First-principles data

When F on O's site in amorphous In-Ga-Zn oxide (In:Ga:Zn = 1:1:4) (at an O site originally bonded to Zn at 1.91 Å, Zn at 1.95 Å, Zn at 1.96 Å, In at 2.18 Å) is calculated with HISS (remark: a learned potential made the glass; not checked against measurements; one site in one model; includes a lasting rearrangement of the glass), the (−1/+1) CTL below the CBM is -0.72 eV. When H interstitial in amorphous In-Ga-Zn-O (In:Ga:Zn = 2:2:1) (sample average) is calculated with HISS (remark: a learned potential made the glass; not checked against measurements), the E<sub>CBM</sub> − ε(+1/-1) for the lowest-energy site at each q (hydride only at q = -1) is -0.48 eV. When the F dopant at the O site of amorphous Ga-Zn-O with cation ratio Ga:Zn = 5:1 (on a host O site, original nearest neighbours Ga (1.80 Å), Ga (1.83 Å) and Zn (2.03 Å)) is calculated with DFT-HSE06 (remark: a learned potential made the glass; not checked against measurements; one site in one model; the ion has left its site, so it's more like an interstitial near a neutral vacancy), the (−1/+1) CTL below the CBM is -0.05 eV. We ran HISS on interstitial H in amorphous InGaZnO4 (cooled at 3 K/ps) (mean over samples) (remark: a learned potential made the glass; not checked against measurements) and found that its E<sub>CBM</sub> − ε(+1/-1) for the lowest-energy site at each q (hydride only at q = -1) is -0.52 eV. We ran HSE06 (relaxed in HSE06) on interstitial O in amorphous In-Ga oxide (In:Ga = 1:1) (at a site where it rests at charge 0 as a peroxide ion, with O bonded to Ga at 2.00 Å, In at 2.16 Å, and O bonded to In at 2.22 Å, In at 2.34 Å, In at 2.53 Å) (remark: a learned potential made the glass; not checked against measurements, and a related check on crystals missed; the RPA puts such levels lower in energy; one site in one model) and found that its (−2/0) CTL below the CBM is 0.93 eV. We ran rev-vdW-DF2 on free-standing monolayer h-BN hosting Sb at one B site beside one missing N atom (remark: the conduction band edge is a weakly bound state; such values missed their lab check) and found that its (0/+1) CTL below the CBM is 3.44 eV and its (−1/0) CTL below the CBM is 1.49 eV. When oxygen vacancy (V_O) in amorphous gallium zinc oxide with Ga:Zn = 1:5 (sample average) is calculated with DFT-r2SCAN (remark: a learned potential made the glass; not checked against measurements; the RPA puts such levels lower in energy), the energy of the conduction band minimum relative to the (+2/0) transition level, between each charge state's most favourable site is -0.18 eV. We ran HSE06 (relaxed in HSE06) on N on O's site in amorphous In-Ga-Zn oxide (In:Ga:Zn = 3:2:1) (at an O site originally bonded to Ga at 1.84 Å, In at 2.08 Å, In at 2.11 Å) (remark: a learned potential made the glass; not checked against measurements, and a related check on crystals missed; one site in one model) and found that its (0/+1) CTL below the CBM is 0.54 eV, its (−1/0) CTL below the CBM is 0.25 eV, its (−1/+1) CTL above the VBM is 2.13 eV, its (0/+1) CTL above the VBM is 1.98 eV and its (−1/0) CTL above the VBM is 2.27 eV.